Calculated properties

ZnGa2Te4 (space group P-42m), electrons / r2SCAN+SOC (remark: The undoped crystal's own electrons and holes change the coefficient by 10 μV/K or more up to 10¹⁸ per cm³ at 900 K, and the second set's often at heavier doping and lower temperature too. Those values hang on the gap, and on giving electrons and holes the same relaxation time. r2SCAN usually makes a gap too narrow. HSE06 gives these bands a gap of 1.08 eV) / thermopower S with 1e+18 carriers/cm³ at 600 K -510 uV/K / thermopower S with 1e+19 carriers/cm³ at 600 K -316 uV/K / thermopower S with 1e+20 carriers/cm³ at 600 K -148 uV/K / thermopower S with 1e+21 carriers/cm³ at 600 K -48 uV/K
C<sub>10</sub>H<sub>26</sub>O<sub>6</sub>P<sub>2</sub>Sn (space group P-1, No. 2), electrons in the conduction band / r2SCAN+SOC / thermopower S with 1e+18 carriers/cm³ at 600 K -721 uV/K / thermopower S with 1e+19 carriers/cm³ at 600 K -523 uV/K / thermopower S with 1e+20 carriers/cm³ at 600 K -324 uV/K / thermopower S with 1e+21 carriers/cm³ at 600 K -122 uV/K
CaGa2P2 (space group P63/mmc), holes / HSE06+SOC / thermopower S with 1e+18 carriers/cm³ at 600 K 404 uV/K / thermopower S with 1e+19 carriers/cm³ at 600 K 215 uV/K / thermopower S with 1e+20 carriers/cm³ at 600 K 74 uV/K
BaMg<sub>2</sub>Ge<sub>2</sub> (space group I4/mmm, No. 139), p-type carriers / HSE06+SOC / thermopower S with 1e+18 carriers/cm³ at 600 K -4 uV/K / thermopower S with 1e+19 carriers/cm³ at 600 K -4 uV/K / thermopower S with 1e+20 carriers/cm³ at 600 K 1 uV/K / thermopower S with 1e+21 carriers/cm³ at 600 K 24 uV/K
ordered Hg<sub>0.125</sub>Cd<sub>0.875</sub>Te (space group F-43m, No. 216), electrons in the conduction band / HSE06+SOC / thermopower S with 1e+18 carriers/cm³ at 600 K -277 uV/K / thermopower S with 1e+19 carriers/cm³ at 600 K -114 uV/K
LaNb7O12 (space group P21/c), electrons / r2SCAN+SOC (remark: The undoped crystal's own electrons and holes change the coefficient by 10 μV/K or more up to 10¹⁹ per cm³ at 600 K and up to 10²⁰ at 900 K, and the second set's often at heavier doping and lower temperature too. Those values hang on the gap, and on giving electrons and holes the same relaxation time. r2SCAN usually makes a gap too narrow. In the DFT code and without spin-orbit coupling, HSE06 gives these bands a gap of 1.21 eV) / thermopower S with 1e+18 carriers/cm³ at 600 K -214 uV/K / thermopower S with 1e+19 carriers/cm³ at 600 K -460 uV/K / thermopower S with 1e+20 carriers/cm³ at 600 K -280 uV/K / thermopower S with 1e+21 carriers/cm³ at 600 K -80 uV/K
ordered GeSe<sub>0.5</sub>S<sub>0.5</sub> (space group R3m, No. 160), p-type carriers / r2SCAN+SOC (remark: The undoped crystal's own electrons and holes change the coefficient by 10 μV/K or more up to 10¹⁹ per cm³ at 600 K and up to 10²⁰ at 900 K, and the second set's often at heavier doping and lower temperature too. Those values, of which some even have their sign reversed, hang on the gap, and on giving electrons and holes the same relaxation time. r2SCAN usually makes a gap too narrow. HSE06 gives these bands a gap of 0.64 eV) / thermopower S with 1e+18 carriers/cm³ at 600 K 21 uV/K / thermopower S with 1e+19 carriers/cm³ at 600 K 305 uV/K / thermopower S with 1e+20 carriers/cm³ at 600 K 160 uV/K / thermopower S with 1e+21 carriers/cm³ at 600 K 41 uV/K
laurionite-type lead hydroxide iodide, electrons in the conduction band / HSE06+SOC / thermopower S with 1e+18 carriers/cm³ at 600 K -679 uV/K / thermopower S with 1e+19 carriers/cm³ at 600 K -481 uV/K / thermopower S with 1e+20 carriers/cm³ at 600 K -286 uV/K / thermopower S with 1e+21 carriers/cm³ at 600 K -107 uV/K